[r²SCAN] tetragonal InRhAg₂ in P4/mmm, #123: smallest silver–silver separation d_min = 2.78 Å, minimum rhodium–indium bond distance d_min = 2.78 Å
[r²SCAN] orthorhombic Zn₃Ti in Pmmn, #59: smallest zinc–zinc separation d_min = 2.54 Å, minimum titanium–zinc bond distance d_min = 2.70 Å
[r2SCAN+rVV10] rhombohedral Tl₂KAsI₆ in R3, #146: minimum arsenic–iodine bond distance d_min = 2.86 Å, minimum potassium–iodine bond distance d_min = 3.34 Å, minimum thallium–iodine bond distance d_min = 3.47 Å
[r²SCAN] tetragonal CuNi₄Mg₅ in P4/mmm, #123: minimum magnesium–nickel bond distance d_min = 2.61 Å, minimum magnesium–copper bond distance d_min = 2.69 Å
[r²SCAN] tetragonal PdNi₂FeN in P4/mmm, #123: minimum nickel–nitrogen bond distance d_min = 1.89 Å, minimum iron–nitrogen bond distance d_min = 1.93 Å, minimum iron–palladium bond distance d_min = 2.67 Å
[r2SCAN+rVV10] CsBiSiS4 in P21/c: minimum silicon–sulfur bond distance d_min = 2.11 Å, minimum bismuth–sulfur bond distance d_min = 2.76 Å, minimum cesium–sulfur bond distance d_min = 3.44 Å
[r2SCAN+rVV10] monoclinic UPm₂Ca₃As₆ in C2/m, #12: minimum uranium–arsenic bond distance d_min = 2.77 Å, minimum calcium–arsenic bond distance d_min = 2.96 Å, minimum promethium–arsenic bond distance d_min = 2.96 Å
[r2SCAN+rVV10] monoclinic BiTbBr₆ in C2, #5: minimum terbium–bromine bond distance d_min = 2.81 Å, minimum bismuth–bromine bond distance d_min = 2.87 Å
[r²SCAN] Y2RuZn in P4/mmm: minimum yttrium–ruthenium bond distance d_min = 2.95 Å, minimum yttrium–zinc bond distance d_min = 3.09 Å
[r2SCAN+U] orthorhombic Co₂CuNaF₈ in Cmmm, #65: minimum copper–fluorine bond distance d_min = 1.91 Å, minimum cobalt–fluorine bond distance d_min = 1.98 Å, minimum sodium–fluorine bond distance d_min = 2.16 Å
[r²SCAN] YPdCuGa2 in I-4m2: minimum copper–gallium bond distance d_min = 2.46 Å, minimum palladium–gallium bond distance d_min = 2.46 Å, minimum yttrium–gallium bond distance d_min = 3.19 Å
[r²SCAN] tetragonal Pt₆CrSc in P4/mmm, #123: minimum chromium–platinum bond distance d_min = 2.77 Å, smallest platinum–platinum separation d_min = 2.77 Å, minimum scandium–platinum bond distance d_min = 2.78 Å
[r²SCAN] trigonal Y₃SeS₂ in P3̄m1, #164: minimum yttrium–sulfur bond distance d_min = 2.75 Å, minimum yttrium–selenium bond distance d_min = 2.89 Å
[r²SCAN] monoclinic SnPt₅ in C2/m, #12: smallest platinum–platinum separation d_min = 2.79 Å, minimum platinum–tin bond distance d_min = 2.79 Å
[r2SCAN+rVV10] monoclinic USr₂Li₃Se₆ in C2/m, #12: minimum lithium–selenium bond distance d_min = 2.64 Å, minimum uranium–selenium bond distance d_min = 2.76 Å, minimum strontium–selenium bond distance d_min = 3.05 Å
[r²SCAN] HoP5O14 in C2/c: minimum phosphorus–oxygen bond distance d_min = 1.46 Å, minimum holmium–oxygen bond distance d_min = 2.26 Å